Computed values

* trigonal titanium diselenide (0001) on monoclinic scandium disilicate (110): r2SCAN+rVV10 minimum atom–atom distance between film and substrate 3.01 Å, interfacial dipole -0.113 eV